Simulation summary

According to r²SCAN+rVV10, monoclinic C₆H₆Cl₂N₂OPd in #14 has a n(N 2p) per atom summed over filled states of 3.3, an occupied N 2p band center relative to the valence band maximum of -5.94 eV, a n(H 1s) per atom summed over filled states of 0.6, an occupied H 1s band center relative to the valence band maximum of -6.36 eV, a n(Cl 3p) per atom summed over filled states of 5.5 and an occupied Cl 3p band center relative to the valence band maximum of -1.97 eV.

At the r²SCAN+rVV10 level, Cs2HgTe2 in I4/mmm shows a n(Cs 5p) per atom summed over filled states of 6.0, an occupied Cs 5p band center relative to the valence band maximum of -8.32 eV, a n(Hg 5d) per atom summed over filled states of 9.9, an occupied Hg 5d band center relative to the valence band maximum of -6.77 eV, a n(Te 5s) per atom summed over filled states of 1.9 and an occupied Te 5s band center relative to the valence band maximum of -9.91 eV.

According to r²SCAN, trigonal CrRh₃Ga₂ in #164 has a n(Cr 3d) per atom summed over filled states of 4.8, an occupied Cr 3d band center relative to the Fermi level of -2.16 eV, a n(Rh 4d) per atom summed over filled states of 8.4, an occupied Rh 4d band center relative to the Fermi level of -3.02 eV, a n(Ga 4s) per atom summed over filled states of 1.1 and an occupied Ga 4s band center relative to the Fermi level of -7.70 eV.

According to r²SCAN+rVV10, monoclinic K₂ErBiSe₄ in #10 has a n(Se 4p) per atom summed over filled states of 4.9 and an occupied Se 4p band center relative to the valence band maximum of -1.63 eV.

At the r²SCAN level, rhombohedral Ca₂YAg₂Al₇ in #166 shows a n(Y 4d) per atom summed over filled states of 2.1, an occupied Y 4d band center relative to the Fermi level of -2.20 eV, a n(Ag 4d) per atom summed over filled states of 9.7, an occupied Ag 4d band center relative to the Fermi level of -5.98 eV, a n(Al 3p) per atom summed over filled states of 2.5 and an occupied Al 3p band center relative to the Fermi level of -3.12 eV.

At the r²SCAN level, hexagonal La₂NiPdAs₂ in #187 shows a n(Pd 4d) per atom summed over filled states of 9.2, an occupied Pd 4d band center relative to the Fermi level of -3.67 eV, a n(As 4s) per atom summed over filled states of 1.5, an occupied As 4s band center relative to the Fermi level of -11.40 eV, a n(As 4p) per atom summed over filled states of 3.8 and an occupied As 4p band center relative to the Fermi level of -3.40 eV.

At the r²SCAN+U level, trigonal Rb₃Pb₂NiF₉ in #164 shows a n(Rb 4p) per atom summed over filled states of 6.0, an occupied Rb 4p band center relative to the valence band maximum of -9.88 eV, a n(Pb 6s) per atom summed over filled states of 1.8, an occupied Pb 6s band center relative to the valence band maximum of -5.14 eV, a n(Pb 6p) per atom summed over filled states of 0.7 and an occupied Pb 6p band center relative to the valence band maximum of -4.34 eV.

At the r²SCAN level, Sr2CoScPO3 in P4/nmm shows a n(Co 3d) per atom summed over filled states of 8.0, an occupied Co 3d band center relative to the Fermi level of -2.12 eV, a n(Sc 3d) per atom summed over filled states of 1.3, an occupied Sc 3d band center relative to the Fermi level of -4.58 eV, a n(P 3p) per atom summed over filled states of 4.0 and an occupied P 3p band center relative to the Fermi level of -4.09 eV.

At the r²SCAN level, hexagonal MgInGe in #189 shows a n(In 5s) per atom summed over filled states of 1.4, an occupied In 5s band center relative to the Fermi level of -4.87 eV, a n(In 5p) per atom summed over filled states of 1.9, an occupied In 5p band center relative to the Fermi level of -4.21 eV, a n(Ge 4s) per atom summed over filled states of 1.6 and an occupied Ge 4s band center relative to the Fermi level of -8.44 eV.

According to r²SCAN, cubic FeRuPtAl in #216 has a n(Fe 3d) per atom summed over filled states of 6.4, an occupied Fe 3d band center relative to the Fermi level of -4.13 eV, a n(Ru 4d) per atom summed over filled states of 7.6, an occupied Ru 4d band center relative to the Fermi level of -2.92 eV, a n(Pt 5d) per atom summed over filled states of 9.0 and an occupied Pt 5d band center relative to the Fermi level of -4.77 eV.

According to r²SCAN, tetragonal YPt₂Au in #123 has a n(Y 4d) per atom summed over filled states of 2.2, an occupied Y 4d band center relative to the Fermi level of -4.35 eV, a n(Pt 5d) per atom summed over filled states of 9.1, an occupied Pt 5d band center relative to the Fermi level of -3.78 eV, a n(Au 5d) per atom summed over filled states of 9.6 and an occupied Au 5d band center relative to the Fermi level of -5.61 eV.

At the r²SCAN level, MgPd5Au6 in Immm shows a n(Pd 4d) per atom summed over filled states of 9.5, an occupied Pd 4d band center relative to the Fermi level of -2.15 eV, a n(Au 5d) per atom summed over filled states of 9.7 and an occupied Au 5d band center relative to the Fermi level of -4.24 eV.

According to r²SCAN, hexagonal LaZnGe in #194 has a n(Ge 4s) per atom summed over filled states of 1.5, an occupied Ge 4s band center relative to the Fermi level of -8.59 eV, a n(Ge 4p) per atom summed over filled states of 3.4 and an occupied Ge 4p band center relative to the Fermi level of -2.27 eV.

At the r²SCAN level, monoclinic Ag₂MoO₅ in #15 shows a n(Ag 4d) per atom summed over filled states of 9.4, an occupied Ag 4d band center relative to the valence band maximum of -3.39 eV, a n(Mo 4d) per atom summed over filled states of 3.5, an occupied Mo 4d band center relative to the valence band maximum of -5.06 eV, a n(O 2p) per atom summed over filled states of 4.8 and an occupied O 2p band center relative to the valence band maximum of -3.61 eV.

At the r²SCAN level, orthorhombic Co₃Al in #63 shows a n(Co 3d) per atom summed over filled states of 7.8, an occupied Co 3d band center relative to the Fermi level of -2.96 eV, a n(Al 3p) per atom summed over filled states of 2.7 and an occupied Al 3p band center relative to the Fermi level of -4.33 eV.

According to r²SCAN, monoclinic La₆NiIr₃ in #11 has a n(Ni 3d) per atom summed over filled states of 8.9 and an occupied Ni 3d band center relative to the Fermi level of -1.55 eV.

At the r²SCAN+rVV10 level, triclinic C₁₁H₁₂N₄S₂ in #2 shows a n(C 2p) per atom summed over filled states of 2.8, an occupied C 2p band center relative to the valence band maximum of -5.55 eV, a n(H 1s) per atom summed over filled states of 0.7, an occupied H 1s band center relative to the valence band maximum of -6.29 eV, a n(N 2p) per atom summed over filled states of 3.2 and an occupied N 2p band center relative to the valence band maximum of -5.62 eV.

According to r²SCAN, tetragonal LaIrZnGe₂ in #119 has a n(La 5d) per atom summed over filled states of 2.3, an occupied La 5d band center relative to the Fermi level of -2.59 eV, a n(La 4f) per atom summed over filled states of 0.2, an occupied La 4f band center relative to the Fermi level of -1.85 eV, a n(Ir 5d) per atom summed over filled states of 8.2 and an occupied Ir 5d band center relative to the Fermi level of -2.58 eV.

At the r²SCAN level, La4N3F in Cmmm shows a n(F 2p) per atom summed over filled states of 5.4 and an occupied F 2p band center relative to the Fermi level of -8.40 eV.

At the r²SCAN level, HfRh3B in Pm-3m shows a n(Hf 5d) per atom summed over filled states of 2.6, an occupied Hf 5d band center relative to the Fermi level of -3.46 eV, a n(Rh 4d) per atom summed over filled states of 8.3, an occupied Rh 4d band center relative to the Fermi level of -3.32 eV, a n(B 2p) per atom summed over filled states of 2.4 and an occupied B 2p band center relative to the Fermi level of -5.27 eV.

According to r²SCAN, triclinic AgUO₂(AsO₄) in #2 has a n(As 4s) per atom summed over filled states of 0.5, an occupied As 4s band center relative to the valence band maximum of -9.04 eV, a n(As 4p) per atom summed over filled states of 1.1, an occupied As 4p band center relative to the valence band maximum of -5.51 eV, a n(O 2p) per atom summed over filled states of 4.7 and an occupied O 2p band center relative to the valence band maximum of -3.16 eV.

According to r²SCAN+U+rVV10, monoclinic CsMnTiBr₆ in #5 has a n(Br 4p) per atom summed over filled states of 5.5 and an occupied Br 4p band center relative to the valence band maximum of -2.44 eV.

At the r²SCAN+U level, rhombohedral CrSnO₂ in #166 shows a n(Cr 3d) per atom summed over filled states of 4.1, an occupied Cr 3d band center relative to the Fermi level of -3.63 eV, a n(Sn 5s) per atom summed over filled states of 1.5, an occupied Sn 5s band center relative to the Fermi level of -6.73 eV, a n(Sn 5p) per atom summed over filled states of 1.9 and an occupied Sn 5p band center relative to the Fermi level of -4.73 eV.

According to r²SCAN, AgAlSnS4 in Imma has a n(S 3p) per atom summed over filled states of 4.7 and an occupied S 3p band center relative to the valence band maximum of -2.83 eV.

At the r²SCAN+rVV10 level, orthorhombic AgPb₂NpS₅ in #36 shows a n(Np 5f) per atom summed over filled states of 3.9, an occupied Np 5f band center relative to the valence band maximum of -1.11 eV, a n(S 3p) per atom summed over filled states of 4.5 and an occupied S 3p band center relative to the valence band maximum of -2.37 eV.

According to r²SCAN, tetragonal YThPd₆ in #123 has a n(Y 4d) per atom summed over filled states of 2.0, an occupied Y 4d band center relative to the Fermi level of -2.98 eV, a n(Th 6d) per atom summed over filled states of 2.7, an occupied Th 6d band center relative to the Fermi level of -3.47 eV, a n(Th 5f) per atom summed over filled states of 0.7 and an occupied Th 5f band center relative to the Fermi level of -2.93 eV.

At the r²SCAN level, orthorhombic Y₃Ag₅Zn₆ in #71 shows a n(Y 4d) per atom summed over filled states of 2.4, an occupied Y 4d band center relative to the Fermi level of -2.14 eV, a n(Ag 4d) per atom summed over filled states of 9.8, an occupied Ag 4d band center relative to the Fermi level of -5.29 eV, a n(Zn 3d) per atom summed over filled states of 10 and an occupied Zn 3d band center relative to the Fermi level of -7.54 eV.

At the r²SCAN level, monoclinic SrPdAl₁₁ in #12 shows a n(Pd 4d) per atom summed over filled states of 9.3, an occupied Pd 4d band center relative to the Fermi level of -4.57 eV, a n(Al 3p) per atom summed over filled states of 2.2 and an occupied Al 3p band center relative to the Fermi level of -4.17 eV.

At the r²SCAN level, BaSr7Nb8O24 in Pm-3m shows a n(Ba 5p) per atom summed over filled states of 5.9, an occupied Ba 5p band center relative to the Fermi level of -14.30 eV, a n(Nb 4d) per atom summed over filled states of 3.0, an occupied Nb 4d band center relative to the Fermi level of -5.52 eV, a n(O 2p) per atom summed over filled states of 5.0 and an occupied O 2p band center relative to the Fermi level of -6.09 eV.

At the r²SCAN level, tetragonal Sr₂Pt₄Al₃Sn in #115 shows a n(Pt 5d) per atom summed over filled states of 9.2, an occupied Pt 5d band center relative to the Fermi level of -3.62 eV, a n(Al 3p) per atom summed over filled states of 2.2, an occupied Al 3p band center relative to the Fermi level of -3.30 eV, a n(Sn 5s) per atom summed over filled states of 1.4 and an occupied Sn 5s band center relative to the Fermi level of -7.87 eV.

According to r²SCAN, orthorhombic LaYIr₂Ga₄ in #38 has a n(Ir 5d) per atom summed over filled states of 8.0, an occupied Ir 5d band center relative to the Fermi level of -2.76 eV, a n(Ga 4s) per atom summed over filled states of 1.1, an occupied Ga 4s band center relative to the Fermi level of -6.73 eV, a n(Ga 4p) per atom summed over filled states of 2.1 and an occupied Ga 4p band center relative to the Fermi level of -3.18 eV.

At the r²SCAN level, monoclinic HfZrTiNi₃PdAs₄ in #6 shows a n(Hf 5d) per atom summed over filled states of 3.2, an occupied Hf 5d band center relative to the Fermi level of -3.35 eV, a n(Zr 4d) per atom summed over filled states of 3.2, an occupied Zr 4d band center relative to the Fermi level of -3.02 eV, a n(Ti 3d) per atom summed over filled states of 2.9 and an occupied Ti 3d band center relative to the Fermi level of -2.37 eV.